{"compound": "Li5TaO5", "space_group": "C2/m", "method": "r2SCAN meta-GGA", "V/N [Å^3/atom]": 10}
{"compound": "Nb4GaB(111) surface", "space_group": "Cmcm", "method": "r2SCAN meta-GGA", "work function φ [eV]": 4.5}